## gaseous bis(cyclopentadienyl)iron (FeCp2), Fe atom (bonded to 10 C), isolated molecule
RPBE ΔSCF on r2SCAN+rVV10 geometries results
remark: its calibration, in a metal, may not carry over; less sure for a transition metal in a compound
iron 2p3/2 ionisation energy referred to the vacuum level and calibrated against one measured line: 713.16 eV